MoO2I2 on B-precovered Mo(110) (23.2 B/nm²), slab cell with a surface area of 1.12 nm²
functional: rev-vdW-DF2
Bader net charge Q_ads: -0.54 e
adsorption-induced work function change: -0.56 eV
largest harmonic frequency of the adsorbed species: 990 1/cm

CCCC on the Al/Sc-terminated (111) surface of Al3Sc
functional: rev-vdW-DF2
Bader net charge Q_ads: -3.17 e
adsorption-induced work function shift Δφ for a surface area of 1.16 nm² per adsorbate: 0.24 eV
largest harmonic frequency of the adsorbed species: 1763 1/cm

atomic O adsorbed on bare hexagonal La2O3(0001), coverage 0.83 per nm²
functional: r2SCAN+rVV10
sum of the net atomic Bader charges over the adsorbate: -0.71 e
adsorption-induced change in vacuum level, ΔE_vac: 0.08 eV
adsorbate magnetic moment, Hirshfeld spin analysis, magnitude: 0.00 μ_B

NH adsorbed on bare cubic TaN(100), distorted, coverage 0.65 per nm², intact
functional: r2SCAN+rVV10
remark: the thin slab distorts; the surface is metastable, as it has a lower form
sum of the net atomic Bader charges over the adsorbate: -0.87 e
work function change upon adsorption: 0.03 eV
adsorbate magnetic moment, Hirshfeld spin analysis, magnitude: 0.00 μ_B

SiCl4 on clean Ti(0001), molecular adsorption, coverage 0.84 nm⁻²
functional: r2SCAN+rVV10
remark: the slab's magnetism is unchecked; the slab's magnetism is probably much exaggerated; at best metastable, as a reacted form is lower in r2SCAN+rVV10; some Bader basins are ill defined
sum of the net atomic Bader charges over the adsorbate: -0.22 e

acetylacetone (enol) adsorbed on bare NiSi(010), in the setting Pnma, whose b is the shortest axis, coverage 0.89 per nm², intact
functional: r2SCAN+rVV10
remark: the thin slab distorts; the surface is metastable, as it has a lower form
sum of the net atomic Bader charges over the adsorbate: -1.62 e
work function change upon adsorption: -0.95 eV

XeF2 adsorbed on Si(100)-(2×1), with one H on each dimer atom, coverage 0.85 per nm², intact
functional: r2SCAN+rVV10
remark: at best metastable, as a reacted form is lower in r2SCAN+rVV10
sum of the net atomic Bader charges over the adsorbate: -0.03 e
adsorption-induced change in vacuum level, ΔE_vac: -0.01 eV

NH3 adsorbed on Ru(0001) precovered with 1.3 chd per nm², 1.59 nm² cell, chd: 1,3-cyclohexadiene
functional: rev-vdW-DF2
remark: the search may have missed a lower arrangement of the layer
Bader net charge Q_ads: 0.11 e
adsorption-induced work function change: -0.37 eV
largest harmonic frequency of the adsorbed species: 3423 1/cm

W(NtBu)2(NMe2)2 adsorbed on hydroxylated monoclinic HfO2(-111), with 2.3 terminal OH, 2.3 bridging OH and 2.3 H2O per nm², molecular adsorption, coverage 0.57 nm⁻²
functional: r2SCAN+rVV10
sum of the net atomic Bader charges over the adsorbate: 0.10 e
adsorption-induced change in vacuum level, ΔE_vac: -0.83 eV

PH on Rh(111)
functional: rev-vdW-DF2
Bader net charge Q_ads: 0.18 e
adsorption-induced work function shift Δφ for a surface area of 1.01 nm² per adsorbate: -0.31 eV
largest harmonic frequency of the adsorbed species: 2246 1/cm

Mo(NtBu)2(NMe2)2 adsorbed on TiN(111), with a full layer of O in the places of the next N, and H on one O in three, molecular adsorption, coverage 0.62 nm⁻²
functional: r2SCAN+rVV10
remark: an idealized termination; at best metastable, as a reacted form is lower in r2SCAN+rVV10
sum of the net atomic Bader charges over the adsorbate: 0.02 e
work function change upon adsorption: -0.02 eV

HexSH adsorbed on α-cristobalite SiO2(101) with 2.4 OSiMe3 and 2.4 OH per nm², coverage 0.61 per nm², intact
functional: r2SCAN+rVV10
remark: one of several forms of this termination
sum of the net atomic Bader charges over the adsorbate: 0.04 e
adsorption-induced change in vacuum level, ΔE_vac: -0.25 eV

SiClF2 adsorbed on Co/Si-terminated CoSi2(110)
functional: rev-vdW-DF2
Bader net charge Q_ads: -0.18 e
adsorption-induced work function shift Δφ for a surface area of 1.21 nm² per adsorbate: 0.49 eV
largest harmonic frequency of the adsorbed species: 859 1/cm

BBB adsorbed on Al-terminated Al3Ta(110)
functional: rev-vdW-DF2
Bader net charge Q_ads: -4.04 e
adsorption-induced work function shift Δφ for a surface area of 1.4 nm² per adsorbate: 0.11 eV
largest harmonic frequency of the adsorbed species: 1000 1/cm

adsorbed CH2NCH on the Ru/Si-terminated (110) surface of CsCl-type RuSi
functional: rev-vdW-DF2
Bader net charge Q_ads: -0.89 e
adsorption-induced work function shift Δφ for a surface area of 0.97 nm² per adsorbate: -0.70 eV
largest harmonic frequency of the adsorbed species: 3133 1/cm

HF adsorbed on fluorinated bixbyite In2O3(111), with 10.1 F per nm², coverage 0.56 per nm², intact
functional: r2SCAN+rVV10
remark: one of several forms of this termination
sum of the net atomic Bader charges over the adsorbate: -0.01 e
adsorption-induced change in vacuum level, ΔE_vac: -0.12 eV